| Compound | Symmetry | Functional | Lowest plasmon excitation energy (polarization-averaged or polarized along the best-conducting direction) [eV] |
|---|---|---|---|
| KPtGe | Pnma | r2SCAN, for the best-conducting or the mean polarisation | 12.12 |